a Si vacancy near the interface of SiO2 on the polar faces of 4H-SiC (model 3), 5.8 Å into the 4H-SiC from interface 1, the Si face, (0001), of 4H-SiC against SiO2, at a site bonded to 4 C / r²SCAN (remark: one site in one model; one charge is only metastable; the same calculation in HSE06 missed its lab check) / ε(-3/-4) − E_VBM, 4H-SiC 3.03 eV